{"compound": "tetragonal MgTiRu2", "space_group": "No. 123", "method": "r2SCAN", "formation energy [eV/atom]": -0.37}